{"compound": "Si2N2O (amorphous)", "system": "reaction Si-N + H2 → Si-H + H-N of one molecule with one Si-N bond, before reaction, with the molecule by one 1.77 Å bond chosen for a low TS, which joins the attacked Si (4 N neighbours) and the leaving N (3 Si neighbours, at 120° and 132° to the bond)", "method": "r2SCAN+rVV10", "remark": "a learned potential made the glass", "separation between the Si under attack and the departing N [angstrom]": 1.78, "distance between the attacked Si and the attacking H of the molecule [angstrom]": 4.00, "d(H_attacking–H_transferred) [angstrom]": 0.74, "r(leaving N···transferred H) [angstrom]": 2.53}
{"compound": "amorphous Si52N56H16 (a model of Si-rich SiN:H at 13 at.% H concentration)", "system": "reaction Si-N + H2O → Si-OH + H-N of one molecule with one Si-N bond, at the product geometry, for one 1.71 Å bond chosen as representative, which had 4 N around the attacked Si and 3 Si around the leaving N, at 105° and 117° to the bond", "method": "r2SCAN+rVV10", "remark": "the glass is a bond-switching model; other bonds change too; the attacked bond doesn't fully break", "separation between the Si under attack and the departing N [angstrom]": 1.83, "Si–O distance (attacked atom to the molecule's O) [angstrom]": 1.82, "distance of the transferred hydrogen atom from the molecule's oxygen atom [angstrom]": 3.01, "r(leaving N···transferred H) [angstrom]": 1.04}